Simulation summary

## gaseous [Li(NMe2)]2
PBE0-D3(BJ) results
dipole moment: 0.01 D
HOMO energy: -4.97 eV
computed HOMO-LUMO gap: 4.38 eV
zero-point energy: 429.7 kJ/mol
standard entropy at 298 K: 417 J/(mol K)
harmonic wavenumber of the strongest infrared band: 2900 cm-1

## Ta substituting for one Al atom at a depth of 4.7 Å in Al(111)
rev-vdW-DF2 results
remark: this method missed its lab check on pure metals
substitution energy (Ta taken from solid Ta, Al returned to solid Al): -0.83 eV

## In-Ga-Zn oxide (amorphous, 3:1:2 metal atomic ratio), Zn atom (bonded to 3 O and 1 H; to 4 O without the defect; 1.79 Å from the defect) at an O vacancy holding one H (charge -1; as H on metal; the missing O was bonded to 1 In, 1 Ga and 2 Zn; nearest metals Zn at 1.9 Å, Ga at 1.9 Å, Zn at 2.4 Å, In at 3.2 Å and Ga at 3.4 Å)
r2SCAN results
remark: such values missed their lab check; a learned potential made the glass; it may ionize in a larger cell; metals trap two of the electrons, and in HSE06 such forms are almost never as stable as charge +1
quadrupole coupling C_Q of ⁶⁷Zn: -17.5 MHz
field-gradient asymmetry η: 0.54

## a-SiO₂ (4.1 OH/nm²), N atom (in C9H24HfN3; bonded to 2 C and Hf; accepting an H bond from O) of the adsorbed product of the step O-H* + Hf(NEtMe)4 → O-Hf(NEtMe)3* + HNEtMe, coverage 0.69 per nm²
r2SCAN ΔSCF on r2SCAN+rVV10 geometries results
remark: not checked against measurements; one small patch, and a learned potential made the glass; the surface is metastable, as it has a lower form; the product may have lower forms
core-level N 1s binding-energy shift (relative to N bonded to 2 C and Hf in gaseous Hf(NEtMe)4): 0.90 eV
initial-state part of the N 1s shift (relative to N bonded to 2 C and Hf in gaseous Hf(NEtMe)4): 1.38 eV
final-state (screening) part of the N 1s shift (relative to N bonded to 2 C and Hf in gaseous Hf(NEtMe)4): -0.48 eV

## Al(MeCp)(CH3)2 adsorbed on Al/Sc-terminated Al3Sc(111)
r2SCAN+rVV10//rev-vdW-DF2 results
remark: the same calculation in rev-vdW-DF2 missed its lab check; some starts fell apart, so it may be short-lived
adsorption energy (negative if bound): -1.54 eV
formation energy (against Al(s), CH4(g) and H2(g)): 6.95 eV

## electron-attachment-induced fragmentation of vapor-phase TiCl₄(PH₃) into TiCl₃(PH₃)⁻ and neutral Cl
ωB97M-V//ωB97X-D3(BJ) results
remark: not checked against measurements; far from the other functionals
thermochemical threshold energy at 0 K: 1.04 eV

## O2 adsorbed on Ru(0001) precovered with 1.9 (Cp) per nm², 1.59 nm² cell
rev-vdW-DF2 results
remark: this method missed its lab check on clean surfaces; an adsorbed state may be short-lived
adsorption energy (negative if bound): -2.40 eV

## amorphous Si₄₄N₆₂H₂₆ (a model of SiN:H at 20 at.% H concentration), reaction Si-N + CH3OH → Si-OCH3 + H-N of one molecule with one Si-N bond, at one 1.76 Å bond picked as typical, with the attacked Si bonded to 4 N, and the leaving N to 3 Si at angles of 120° and 122° to the bond
r2SCAN on r2SCAN+rVV10 geometries results
remark: barely checked against measurements; the glass is a bond-switching model; probably about 0.2 eV too low, to judge by coupled cluster on molecules; the highest of 2 saddles; the attacked bond doesn't fully break; includes a lasting rearrangement of the glass; a higher saddle may lie on the way
transition-state energy (relative to the free gas and the empty glass): 3.68 eV

## hydroxylated monoclinic ZrO2(001), with 7.5 bridging OH per nm², reaction O-H* + ZrCp(NMe2)3 → O-Zr(C5H5)(NMe2)2* + HNMe2 (first ligand exchange), 1.07 nm² cell
r2SCAN+rVV10 results
H-N distance at the transition state (a bond that the reaction forms): 1.31 Å
Zr-O distance at the transition state (a bond that the reaction forms): 2.13 Å
O-H distance at the transition state (a bond that the reaction breaks): 1.20 Å
Zr-N distance at the transition state (a bond that the reaction breaks): 2.24 Å
lower bound on the transition state's imaginary frequency: 840 cm-1

## β-Si₃N₄ (0001) with surface densities of 6.0 nm⁻² for NH₂ and 6.0 nm⁻² for NH, O atom (in C4H8O; bonded to C, and to Si of the surface) of reacted butanal (turned into C4H10NO (with NH2 from the slab, on Si)), coverage 0.67 per nm²
r2SCAN ΔSCF on r2SCAN+rVV10 geometries results
remark: not checked against measurements; other products may be lower
core-level O 1s binding-energy shift (relative to O bonded to C in gaseous butanal): -2.38 eV
initial-state part of the O 1s shift (relative to O bonded to C in gaseous butanal): -0.83 eV
final-state (screening) part of the O 1s shift (relative to O bonded to C in gaseous butanal): -1.55 eV

## bare CoSi2(111), ending in a Si-Co-Si trilayer, surface Si atom (bonded to 3 Co and 3 Si, and to Cl of the adsorbate; 0.1 Å below the adsorbate-free surface's top heavy atom) beside adsorbed atomic Cl, coverage 0.91 per nm²
PBEsol ΔSCF on r2SCAN+rVV10 geometries results
remark: its lab check passed, but had no case like this
core-level Si 2p3/2 binding energy (from the Fermi level, calibrated to one measured line): 99.67 eV
core-level Si 2p3/2 binding-energy shift (relative to the substrate's own line): 0.10 eV

## gaseous CH2tBu, name: neopentyl radical
ωB97X-D3(BJ) results
highest Hirshfeld spin population on one CH3 group: 0.06

## amorphous In-Ga oxide (In:Ga = 1:5), Ga atom (neighbours O at 1.82, 1.84, 2.05 and 2.07 Å; H at 1.68 Å; nearest metal Ga at 2.97 Å; 1.68 Å from the defect) at an O vacancy holding one H (charge -1; as H on metal; the missing O was bonded to 3 Ga; nearest metals Ga at 1.8 Å, Ga at 1.9 Å, Ga at 2.2 Å, Ga at 3.3 Å and Ga at 3.9 Å)
r2SCAN results
remark: such values missed their lab check; a learned potential made the glass; metals trap two of the electrons, and in HSE06 such forms are almost never as stable as charge +1
quadrupole coupling C_Q of ⁷¹Ga: -16.8 MHz
field-gradient asymmetry η: 0.59

## wz-AlN:Be,Ge with 16.7% Be and 16.7% Ge as percentages of all cation sites, stress-free, one quasi-random Al32Be8Ge8N48 cell
r2SCAN+rVV10 results
remark: this method missed its lab check
optical permittivity perpendicular to c: 4.48
optical permittivity along c: 4.68

## the gas-phase dissociative electron attachment e⁻ + SiHClI → SiHCl⁻ + I
B2GP-PLYP-D3(BJ)//ωB97X-D3(BJ) results
remark: not checked against measurements
thermochemical threshold energy at 0 K: 0.85 eV

## alpha-As2Te3 [C2/m], Hf on As's site, on the 4i site with 6 Te neighbours at a mean 2.87 Å, in the growth that favours it most, with chemical potentials relative to the elements of -2.98 eV for Hf and 0 eV for As
r2SCAN+rVV10 with HSE06 band edges results
remark: not converged with the cell's size; not checked against measurements
formation energy with Fermi level at valence band top (charge -1): 1.73 eV

## solid Al(C2H6Se)Cl3 (C2H6Se has SMILES C[Se]C), molecular crystal, space group Pbcm, 4 formula units per primitive cell
rev-vdW-DF2 results
density: 1.985 g/cm³
shortest lattice constant: 6.184 Å
middle lattice constant: 10.408 Å
longest lattice constant: 12.600 Å
lowest optical phonon wavenumber at Γ: 10 cm-1

## dissociation of adsorbed AlHI into adsorbed AlI and an adsorbed H atom on Al-terminated γ-TiAl(110)
RPBE//rev-vdW-DF2 results
remark: no saddle, as the path falls straight to the products
energy of the proposed path's top above the adsorbed reactant: 0.16 eV

## gaseous RuCp, name: (cyclopentadienyl)ruthenium
ωB97M-V//ωB97X-D3(BJ) results
Ru 4d share of the orbital emptied by vertical ionization: 59 %
C 2p share of the orbital emptied by vertical ionization: 36 %
share of the orbital emptied by vertical ionization that lies outside the free atoms' occupied shells: 5 %
root-mean-square radius of the orbital emptied by vertical ionization: 1.7 Å

## the gas-phase dissociation Zn(GeH3)Cl → ZnCl + GeH3
PBE0-D3(BJ)//ωB97X-D3(BJ) results
remark: not checked against measurements
bond dissociation energy at 0 K: 2.92 eV

## a-InZnO (In:Zn = 1:3), 12 O atoms (those within 4 Å of the defect) at interstitial H (charge -1; as H on metal; nearest metals Zn at 1.7 Å, Zn at 1.8 Å, Zn at 2.5 Å, Zn at 2.6 Å and Zn at 3.0 Å)
r2SCAN results
remark: not checked against measurements; a learned potential made the glass; usually not the lowest form at this charge; includes a lasting rearrangement of the glass; without the cell's charged background, about 0.2 eV higher per unit of positive charge
mean initial-state O 1s binding-energy shift (relative to the same atoms without the defect): -0.08 eV

## pristine Cu(111), reaction RuO4 → RuO3* + O* at a full inhibitor layer of 1,3-dimethylimidazol-2-ylidene (bound by IMe → C5H7N2* + ½ H2; 3.4 per nm²), less one molecule per cell,, 1.48 nm² cell, gas at 10 Pa
transition-state theory on optB88-vdW//r2SCAN+rVV10 results
remark: not checked against measurements; the inhibitors move aside, over an unknown barrier; with estimated vibrations
Arrhenius activation energy of the reaction from the adsorbed state (250 °C): 0.67 eV
log10 of the rate constant of the reaction from the adsorbed state in s⁻¹ (250 °C): 6.7
log10 of the reverse rate constant in s⁻¹ (250 °C): 10.6
log10 of the forward rate per site in s⁻¹, ignoring the reverse reaction (250 °C): 4.3

## gas-phase reaction Y(OMe)3 → Y(OMe)2 + OMe
a collision-limit estimate on CCSD(T)//PBE0-D3(BJ) results
remark: not checked against measurements
log10 of an upper bound on the high-pressure rate constant in s⁻¹ (200 °C): -33.6
log10 of an upper bound on the high-pressure rate constant in s⁻¹ (300 °C): -24.7
log10 of an upper bound on the high-pressure rate constant in s⁻¹ (400 °C): -18.4

## clean RuAl(110) surface, surface Al atom (bonded to 6 Ru and 2 Al, and to O of the adsorbate; level with the adsorbate-free surface's top heavy atom) beside reacted SOCl2 (split into OS (on Al and Ru) and 2 × Cl (on Al and Ru)), coverage 1.00 per nm²
r2SCAN+rVV10 results
remark: other products may be lower
shortest bond length Al-Ru: 2.53 Å
longest bond length Al-Ru: 2.76 Å
shortest bond length Al-Al: 2.90 Å
longest bond length Al-Al: 2.95 Å
bond length Al-O (to the adsorbate): 1.85 Å

## bare C54-TiSi2(001), Al atom (in AlCl3; bonded to 3 Cl, and to 2 Si and 2 Ti of the surface) of reacted AlCl3 (inserted into a surface bond), coverage 0.64 per nm²
r2SCAN ΔSCF on r2SCAN+rVV10 geometries results
remark: not checked against measurements; the thin slab distorts; the surface is metastable, as it has a lower form; other products may be lower
core-level Al 2p3/2 binding-energy shift (relative to Al bonded to 3 Cl in gaseous AlCl3, after adding the adsorbate-free surface's work function): -4.40 eV
initial-state part of the Al 2p3/2 shift (relative to Al bonded to 3 Cl in gaseous AlCl3, after adding the adsorbate-free surface's work function): -1.01 eV
final-state (screening) part of the Al 2p3/2 shift (relative to Al bonded to 3 Cl in gaseous AlCl3, after adding the adsorbate-free surface's work function): -3.39 eV

## aqueous-phase HF₂⁻-induced scission of the silicon–oxygen bond in SiF₃-OPO(OH)₂ (a cluster representing phosphorus-doped silica glass), 3 further explicit waters, etchant at 1 mol/L, associative path
ωB97M-V/C-PCM//B3LYP-D4 results
remark: this method missed its lab check
Gibbs energy of the reactant complex relative to the separated reactants (25 °C): -7.9 kJ/mol
Gibbs energy of the first transition state relative to the separated reactants (Si-O forms and H transfer, 25 °C): -15.4 kJ/mol
Gibbs energy of the first intermediate relative to the separated reactants (adduct, 25 °C): -41.2 kJ/mol
Gibbs energy of the second transition state relative to the separated reactants (2 H transfers, 25 °C): -31.5 kJ/mol
Gibbs energy of the second intermediate relative to the separated reactants (adduct, 25 °C): -30.3 kJ/mol
Gibbs energy of the third transition state relative to the separated reactants (Si-F forms and 3 H transfers, 25 °C): -28.3 kJ/mol

## reaction RhCl(PF₃)₂* + B* → Rh(PF₃)₂* + BCl* on the Rh(211) surface
RPBE//rev-vdW-DF2 results
remark: this method puts whole depositions too far uphill; a bond is so stretched that an adsorbate may be little more than its pieces
reaction energy (each species adsorbed separately): -0.24 eV

## the reaction IrCl(CO)3(g) → Ir(s) + 3/2 C(s) + 3/2 CO2(g) + 1/2 Cl2(g)
r2SCAN+rVV10//rev-vdW-DF2 results
remark: this method missed its lab check, putting depositions too far uphill
electronic reaction energy: -1.00 eV
reaction free energy with each gas at 1 bar (200 °C): -1.25 eV
reaction free energy with each gas at 1 bar (300 °C): -1.30 eV
reaction free energy with each gas at 1 bar (400 °C): -1.35 eV

## a-GaZnO (Ga:Zn = 2:1), Ga atom (neighbours O at 1.83, 1.85, 1.85 and 1.89 Å; nearest metal Ga at 3.13 Å; 4.19 Å from the defect) at an O vacancy (charge +1; the missing O was bonded to 3 Ga; nearest metals Ga at 1.8 Å, Ga at 1.8 Å, Ga at 2.6 Å, Ga at 3.5 Å and Ga at 3.5 Å)
HSE06 on r2SCAN geometries results
remark: not checked against measurements; a learned potential made the glass; this method's Ga and In couplings were 30 to 70% too small in two measured radicals; the isotropic part lacks core polarization; this form is never the stable one in HSE06
isotropic ⁶⁹Ga hyperfine coupling: 30.5 MHz
principal ⁶⁹Ga hyperfine value (smallest in size): 28.8 MHz
principal ⁶⁹Ga hyperfine value (middle in size): 29.3 MHz
principal ⁶⁹Ga hyperfine value (largest in size): 33.4 MHz

## a-InGaZnO₄ (6.9 OH/nm²), N atom (bonded to 2 C and Si; accepting an H bond from O) of intact adsorbed SiMe2(NMe2)2, coverage 0.86 per nm²
r2SCAN ΔSCF on r2SCAN+rVV10 geometries results
remark: its lab check passed, but had no case like this; one small patch, and a learned potential made the glass; the surface is metastable, as it has a lower form; a bond of the surface opens
core-level N 1s binding energy (from the vacuum level of the adsorbate-free surface, calibrated to one measured line): 403.75 eV

## an O vacancy with added 2 H near the interface of amorphous HfO2 on amorphous In2O3, 0.0 Å into the amorphous HfO2 from interface 1
HSE06 results
remark: one site in one model; a lower structure may be missing; the passivant doesn't stay bonded at the defect; a nearby site is lower; a lower state of another sort isn't counted; its depth differs with its charge; not checked against measurements
binding energy (positive if bound) relative to 2 separate atoms of interstitial H 5.4 Å into the amorphous HfO2 (Fermi level at the VBM of amorphous In2O3): -0.02 eV
binding energy (positive if bound) relative to 2 separate atoms of interstitial H 5.4 Å into the amorphous HfO2 (Fermi level at mid-gap of amorphous In2O3): -0.02 eV
binding energy (positive if bound) relative to 2 separate atoms of interstitial H 5.4 Å into the amorphous HfO2 (Fermi level at the CBM of amorphous In2O3): -0.02 eV

## F⁻ attack on a GeH(GeH₃)(SiH₃)-SiH₃ cluster representing SiGe with Ge–Si bond rupture in aqueous medium, 3 further explicit waters, etchant at 1 mol/L, direct path with no adduct
ωB97M-V/SMD//B3LYP-D4 results
remark: this method missed its lab check; ωB97M-V's barriers for Ge and SiGe are far above those from measured etch rates
Gibbs energy barrier at 25 °C (largest rise from the reactants or any minimum reached first): 175.6 kJ/mol
log10 of the Eyring rate per bond in s⁻¹ (25 °C, 1 mol/L of etchant): -18.0
log10 of the second-order Eyring rate constant per bond in L mol⁻¹ s⁻¹ (25 °C, dilute limit): -18.0